Calculated properties

bare 4H-SiC(11-20), etch step SF6(g) → 4 F (each on 1 Si) + SF2 (on 1 C) (SF6 breaking its S-F bond), 1.07 nm² cell by rev-vdW-DF2//r²SCAN+rVV10 (remark: not checked against measurements; a spin crossing wasn't calculated) -> activation barrier (from the adsorbed state) 0.06 eV, transition-state energy (relative to the separated reactants) -0.17 eV, overall barrier (largest rise from any state to a later one) 0.06 eV
bare monoclinic HfO2(001) substrate, ordered monolayer of the carboxylic acid C12H24O3 (R-COOH → RCOO* + H*, R = 11-hydroxyundecyl, H* on a surface anion), surface density 2.53 molecules per nm², 2 in each cell by BEEF-vdW on rev-vdW-DF2 geometries (remark: not checked against measurements; the surface may rebuild to a lower form; includes a rearrangement of the surface) -> reaction energy per molecule (from the uncoated surface and the gas, negative if favourable) -2.71 eV
hydroxylated (010) surface of β-Ga2O3 with OH densities of 5.8 nm⁻² (terminal) and 5.8 nm⁻² (bridging), C atom (in CH3Ga; bonded to 3 H and Ga) of the adsorbed product of the step O-H* + O-GaMe2* → (O)2GaMe* + CH4 (earlier: GaMe3 binds at O-H and loses Me as CH4), adsorbed at an areal density of 0.73/nm² by HSE06 ΔSCF on r²SCAN+rVV10 geometries (remark: its lab check passed, but had no case like this; the product may have lower forms) -> core-level C 1s binding energy (from the vacuum level of the adsorbate-free surface, calibrated to one measured line) 288.55 eV
standard-density a-SiO2 network prepared by the bond-switch technique, reaction Si-O + H2 → Si-H + H-O of one molecule with one Si-O bond, averaged over 3 representative bonds by r²SCAN+rVV10 (remark: barely checked against measurements; the glass is a bond-switching model; probably about 0.2 eV too low, to judge by coupled cluster on molecules) -> transition-state energy (relative to the free gas and the empty glass) 2.68 eV, activation barrier (from the molecule's lowest state beside the bond) 2.70 eV